Calculated properties

DFT-HSE06 run on beta-Si3N4 (space group P6_3/m), Mg_Si-H_i associate, net spin 1 μB at charge 0 and 0 μB at charge -1, in a metastable form at charge -1 (remark: such energies were too low in their lab check) finished: classical (Franck-Condon) emission energy for radiative electron capture at charge 0 = 4.01 eV, E_opt (vertical), hole photoionization to the valence band from charge 0 = 1.76 eV
HSE06 on r2SCAN geometries run on amorphous Ga-Zn oxide (Ga:Zn = 1:2), Ga atom (bonded to 4 O; 2.42 Å from the defect) at interstitial H (charge +1; as a hydroxyl; nearest metals Ga at 2.4 Å, Zn at 2.4 Å, Zn at 2.5 Å, Zn at 2.9 Å and Zn at 3.0 Å) (remark: such values missed their lab check; a learned potential made the glass; includes a lasting rearrangement of the glass) finished: ⁷¹Ga quadrupolar coupling constant C_Q = -14.9 MHz
LAK ΔSCF on r2SCAN geometries run on amorphous In-Ga-O with In:Ga = 2:1, In atom (neighbours O at 2.09, 2.10, 2.12, 2.17 and 2.25 Å; nearest metal Ga at 3.03 Å; 2.55 Å from the defect) at an O vacancy (charge +2; the missing O was bonded to 3 In; nearest metals In at 2.3 Å, In at 2.6 Å, Ga at 2.9 Å, In at 3.3 Å and Ga at 3.4 Å) (remark: not checked against measurements; a learned potential made the glass; without the cell's charged background, about 0.2 eV higher per unit of positive charge) finished: In 3d chemical shift in binding energy, referenced to the average of all In sites in the defect-free film = 0.23 eV
r2SCAN on r2SCAN+rVV10 geometries run on bare Co(0001), surface Co atom (bonded to 9 Co, and to C of the adsorbate; 0.1 Å above the adsorbate-free surface's top heavy atom; one of 3 alike) beside intact adsorbed CO, coverage 1.19 per nm² finished: atoms-in-molecules (AIM) charge on Co in the ground state = 0.08 e, QTAIM charge of Co in the presence of the core hole, including the hole's charge = -0.03 e, local spin moment m_s(Co) in the ground state = 1.61 μB, on-site spin magnetic moment μ_s of Co (XPS final state, with core hole) = 0.34 μB
PBEsol ΔSCF on r2SCAN+rVV10 geometries run on clean surface of HfO2 in the amorphous phase, O atom (in C2H5O; bonded to C, and to Hf of the surface; accepting an H bond from O) of reacted EtOH (split into C2H5O (on Hf) and H (on O)), coverage 0.84 per nm² (remark: not checked against measurements; one small patch, and a learned potential made the glass; other products may be lower) finished: core-level O 1s binding-energy shift relative to O bonded to H and C in gaseous EtOH = -2.29 eV
LAK on r2SCAN geometries run on amorphous Ga-Zn-O with Ga:Zn = 2:1, Zn atom (bonded to 4 O; 3.41 Å from the defect) at interstitial H (charge +1; as a hydroxyl; nearest metals Zn at 2.4 Å, Zn at 2.5 Å, Ga at 2.6 Å, Zn at 2.7 Å and Ga at 3.0 Å) (remark: such values missed their lab check; a learned potential made the glass; includes a lasting rearrangement of the glass) finished: ⁶⁷Zn NMR quadrupolar coupling parameter C_Q = -27.4 MHz
transition-state theory on r2SCAN+rVV10 run on α-cristobalite SiO2(101) at a hydroxyl coverage of 4.9 nm⁻² (one OH per silanol Si), reaction O-WF5* + H2S → O-WF4(SH)* + HF (co-reactant's ligand exchange; following O-H* + WF6 → O-WF5* + HF; the grafted W is bonded to one O of the surface), 1.63 nm² cell (remark: this method missed its lab check on barriers; a higher saddle may lie on the way; the products lie above the transition state) finished: base-10 logarithm of the forward reaction rate constant (s⁻¹) from the adsorbed complex at 300 °C = 1.3, base-10 logarithm of the forward reaction rate constant (s⁻¹) from the adsorbed complex at 400 °C = 2.4
r2SCAN+rVV10 run on Zr(NEtMe)4 adsorbed on hydroxylated rutile SnO2(110), with 4.7 terminal OH and 4.7 bridging OH per nm², coverage 0.58 per nm², intact (remark: not checked against measurements; the gap nearly closes, so it's sensitive to the cell and method; depends on the slab's thickness; at best metastable, as a reacted form is lower in r2SCAN+rVV10) finished: electronic adsorption energy ΔE_ads, exothermic negative = -1.10 eV
HISS run on interstitial O in amorphous In-Zn oxide (In:Zn = 5:1), at a site where it rests at charge 0 as a peroxide ion, with O bonded to In at 2.12 Å, In at 2.19 Å, and O bonded to In at 2.18 Å, In at 2.42 Å (remark: a learned potential made the glass; not checked against measurements, and a related check on crystals missed; one site in one model) finished: E_CBM - E(0/2−) = 0.70 eV
DD-r2SCAN run on 3C-SiC (space group F-43m), interstitial Si, net spin 0 μB at charge +4 and 1 μB at charge +3 (remark: such barriers missed their lab check, and real ones can be far lower) finished: non-radiative electron-capture barrier by Marcus theory, starting from charge state +4 = 1.05 eV
HSE06 on r2SCAN geometries run on amorphous In-Ga-Zn oxide (In:Ga:Zn = 4:1:1), In atom (bonded to 6 O; 3.09 Å from the defect) at interstitial H (charge -1; as H on metal; nearest metals In at 1.8 Å, In at 3.1 Å, In at 3.4 Å, In at 3.5 Å and In at 3.5 Å) (remark: such values missed their lab check, which had only other elements; a learned potential made the glass; usually not the lowest form at this charge) finished: nuclear quadrupole interaction constant C_Q(¹¹⁵In) = 271 MHz
r2SCAN molecular dynamics run on surface obtained by adding 1.2 F atoms per nm² to bare Mo(110), recoil ejection of Mo from the surface, kick along the outward normal to the Mo atom, which has 10 Mo-Mo and 1 Mo-F bonds to the surface and lies 1.48 Å below the highest atom, 0.84 nm² cell at 0 K, one trajectory after a recoil of 8.21 eV finished: magnetization integrated over the atomic spheres of the Mo at 137.67 fs = 4.44 μB, magnetization integrated over the atomic spheres of the Mo at 176.9 fs = 4.51 μB, magnetization integrated over the atomic spheres of the Mo at 225.93 fs = 4.54 μB
LAK + Landauer transport run on Sn solute at the (10-13)[1-210] STGB in hcp Ru, substituting for Ru, 4.5 solute atoms per nm² (remark: the same calculation in r2SCAN missed its lab check on pure metals' clean boundaries; may not be converged) finished: ΔRA relative to the clean boundary = 0.348 fΩ m², areal resistance = 0.666 fΩ m², average electron reflection coefficient = 54.1 %, Landauer conductance per unit cross-sectional area = 0.8116 ×10¹⁵ S/m²
harmonic transition-state theory on r2SCAN+rVV10//rev-vdW-DF2 run on SiIOCH(CH3)2* → SiOCH(CH3)2* + I* on the Si/Ti-terminated C54-TiSi2(131) surface (lattice parameters a < b < c) (remark: the same calculation in rev-vdW-DF2 missed its lab check on barriers) finished: lg(k_fwd/s⁻¹) at 200 °C = 11.5, lg(k_fwd/s⁻¹) at 300 °C = 11.7, lg(k_fwd/s⁻¹) at 400 °C = 11.8, log10 of the reverse rate coefficient in s⁻¹ per surface site at 300 °C, for unit coverages of the reacting species = 9.1
r2SCAN+rVV10//rev-vdW-DF2 run on reaction Ni(dmap)2* → Ni(CH3N(CH3)CH2C(CH3)O)(dmap)* + H* on Al/Ni-terminated NiAl(110) precovered with 4.9 C2H5 per nm², 1.64 nm² cell, dmap: 1-dimethylamino-2-propoxide (remark: the same calculation in rev-vdW-DF2 missed its lab check on clean surfaces' barriers; the barrier may be too high, as the path starts above the reactants' lowest state; it binds differently on the clean surface) finished: transition-state energy relative to that on the clean surface, both referenced to the gas phase = 1.56 eV
r2SCAN+rVV10 run on GaP(110) at zero adsorbate coverage, etch step *GaBr + HBr(g) → *GaBr-Br + H (on 1 P), where Br is shared with Ga (HBr splitting its H-Br bond; once the site has reacted with 1 HBr), 1.25 nm² cell (remark: the saddle covers only a later part of the step) finished: Bader charge of the reacting Ga atom at the transition state = 1.16 e, Bader charge of the reacting P atom at the transition state = -0.08 e, Bader charge of the reacting Br atom at the transition state = -0.57 e, Bader charge of the reacting H atom at the transition state = -0.47 e
r2SCAN-D4//ωB97X-D3(BJ) run on protolytic elimination of HBr from SiBr3I + HI to form SiBr2I2 in the gas phase (remark: the same calculation in ωB97M-V missed its lab check on activation energies) finished: enthalpy of the singlet transition state relative to the separated reactants at 298 K = 153.6 kJ mol⁻¹
HSE06-D3(BJ)//r2SCAN+rVV10 run on fluorinated (-111) facet of m-ZrO2 carrying 18.0 F per square nanometre, reaction Zr(NH3)* + NH3(g) → Zr(NH3)2* at a top Zr atom (originally bonded to 6 F; already out on the surface, 6.4 Å from its lattice site), in a rebuilt form of the surface, 1.33 nm² cell (remark: not checked against measurements; includes a rearrangement of the surface; the last uptake includes an O atom's return to its site; the surface has many rebuilt forms, and lower ones may exist; the surface is metastable, as it has a lower form) finished: reaction energy of the ligand uptake step = -1.62 eV
HSE06 (partly with r2SCAN force constants) + T-matrix and Boltzmann transport run on bixbyite In2O3 (space group Ia-3), Gd on In's site, C2-symmetric In site, neutral, 1e20 defects/cm³ (remark: the same calculation in r2SCAN missed its lab check) finished: ⟨τ_ph-def⁻¹⟩ at 0.5 THz (mass difference only) = 0.0020 ns⁻¹, ⟨τ_ph-def⁻¹⟩ at 1 THz (mass difference only) = 0.034 ns⁻¹, ⟨τ_ph-def⁻¹⟩ at 1.5 THz (mass difference only) = 0.20 ns⁻¹, ⟨τ_ph-def⁻¹⟩ at 2 THz (mass difference only) = 0.83 ns⁻¹, ⟨τ_ph-def⁻¹⟩ at 3 THz (mass difference only) = 7.4 ns⁻¹, ⟨τ_ph-def⁻¹⟩ at 4 THz (mass difference only) = 12 ns⁻¹
DFT-HSE06 run on wurtzite GaN, B_Ga-F_N associate, charge +1, spin 1/2, about C1 symmetry, nucleus: F with 2 Ga at 1.95 to 1.97 Å, part of the defect, 2.59 Å from the atom with the most spin (remark: this charge is never the stable one; in a test radical the isotropic part was over 25% off the all-electron value) finished: smallest-magnitude ¹⁹F HFC tensor principal component = 1220 MHz, ¹⁹F principal hyperfine coupling constant (intermediate in magnitude) = 1227 MHz, principal value of A(¹⁹F) with the largest magnitude = 1515 MHz, core-electron contribution A_1c to the ¹⁹F Fermi contact term = -36.4 MHz
HSE06 on r2SCAN geometries run on amorphous In-Ga-O with In:Ga = 3:1, Ga atom (bonded to 5 O; 2.29 Å from the defect) at interstitial H (charge -1; as a hydroxyl; nearest metals Ga at 2.3 Å, Ga at 2.4 Å, In at 2.8 Å, In at 3.0 Å and In at 3.1 Å) (remark: such values missed their lab check; a learned potential made the glass; it may ionize in a larger cell; metals trap two of the electrons, and in HSE06 such forms are almost never as stable as charge +1) finished: ⁷¹Ga quadrupolar coupling constant C_Q = -15.7 MHz
DFT-r2SCAN run on amorphous In-Zn-O with In:Zn = 1:5, O atom (bonded to 2 In and 2 Zn; 3.14 Å from the defect) at an O vacancy (charge 0; the missing O was bonded to 2 In and 2 Zn; nearest metals In at 1.5 Å, Zn at 2.0 Å, In at 2.5 Å, Zn at 2.5 Å and Zn at 3.3 Å) (remark: such values missed their lab check; a learned potential made the glass; includes a lasting rearrangement of the glass; the sign means little, as η is near 1) finished: ¹⁷O quadrupolar coupling constant C_Q = -1.89 MHz, quadrupole asymmetry parameter η = 0.97
r2SCAN+rVV10 run on layered hexagonal (held flat) AlN with Si on 6.25% of the cation sites and compensating vacancies on 2.08% of the cation sites, clamped to the wurtzite phase's (0001) plane at 0% biaxial strain, one quasi-random Al44Si3N48 cell finished: V/N_cation = 18.34 Å3, c/a ratio = 1.429, mean biaxial stress (tension positive) = -31.3 GPa
r2SCAN+rVV10 run on acetylacetone (enol) adsorbed on hydroxylated monoclinic ZrO2(001), with 7.5 bridging OH per nm², coverage 0.93 per nm², intact (remark: not checked against measurements; at best metastable, as a reacted form is lower in r2SCAN+rVV10) finished: electronic adsorption energy ΔE_ads, exothermic negative = -1.12 eV